First-principles data

r2SCAN+rVV10 gives CsCuS3 (space group C2/c, no. 15) a hole mass along an axis tilted 2° from [101] of 0.69 m₀, a hole mass along an axis tilted 9° from [10−1] of 1.1 m₀ and a hole eff. mass (b direction) of 4.9 m₀.

r2SCAN gives Ca2GaTaO6 (space group C2/m, no. 12) a hole eff. mass (b direction) of 1.3 m₀, an effective hole mass along the crystallographic c axis of 1.4 m₀ and an effective hole mass mh along the reciprocal axis a* of 16 m₀.

r2SCAN+U gives Mn2CrNpO8 (space group Cmm2, no. 35) a hole eff. mass (b direction) of 1.7 m₀ and a mh* along a of 7.1 m₀.

r2SCAN+rVV10 predicts that Ga2PaBr6 (space group R-3, no. 148) has an effective hole mass along the crystallographic c axis of 42 m₀.

r2SCAN gives CsBaSiO3(OH) (space group P2_1, no. 4) a hole eff. mass (b direction) of 6.8 m₀, a hole effective mass mh* at 7° from the (100) normal of 17 m₀ and a hole effective mass at 7° from the c axis of 38 m₀.

r2SCAN predicts that MgZnPbAs2 (space group P3m1, no. 156) has a hole effective mass mh* in the (001) plane of 0.22 m₀ and an effective hole mass along the crystallographic c axis of 0.15 m₀.

r2SCAN predicts that Cs2K2OsO4 (space group C2/m) has a hole eff. mass (b direction) of 6.1 m₀ and a hole mass along an axis tilted 24° from [101] of 11 m₀.

r2SCAN+U predicts that Ca3CoMnO6 (space group C2/c, no. 15) has an effective hole mass along a direction tilted 39° from the normal to the a–b plane of 2.3 m₀, a mh at 39° to [100] of 2.4 m₀ and a hole eff. mass (b direction) of 16 m₀.

r2SCAN+rVV10 predicts that Cs2Pb2Te2Se (space group C2/m, no. 12) has a hole eff. mass (b direction) of 0.34 m₀, a mh at 8° to [100] of 0.97 m₀ and an effective hole mass along a direction tilted 8° from the normal to the a–b plane of 2.2 m₀.

r2SCAN+U+rVV10 predicts that iron(II) chloride (space group C2/m, no. 12) has a mh* along a of 2.9 m₀ and a hole eff. mass (b direction) of 18 m₀.

r2SCAN gives Ba3MgGe2O8 (space group P-3m1) a hole effective mass mh* in the (001) plane of 9.1 m₀ and an effective hole mass along the crystallographic c axis of 2.8 m₀.

r2SCAN gives MgSbF5 (space group P2_1/c, no. 14) a hole effective mass at 7° from the c axis of 1.4 m₀, a hole eff. mass (b direction) of 9.4 m₀ and a hole effective mass mh* at 7° from the (100) normal of 9.9 m₀.

r2SCAN+rVV10 predicts that C12H12I2N2Zn (space group C2/c) has a hole eff. mass (b direction) of 1.4 m₀ and a mh* along a of 5.6 m₀.

r2SCAN+rVV10 predicts that C35H24N2O14Rh2 (space group P-1) has a mh* along a of 0.75 m₀.

r2SCAN predicts that Ba3Sr2Si2N6 (space group C2/c, no. 15) has a mh at 22° to [100] of 0.93 m₀, a hole mass along an axis tilted 8° from [101] of 2.6 m₀ and a hole eff. mass (b direction) of 5.9 m₀.

r2SCAN gives Ba2Sr3CaMg2Si4O16 (space group P3m1) a hole effective mass mh* in the (001) plane of 12 m₀ and an effective hole mass along the crystallographic c axis of 2.8 m₀.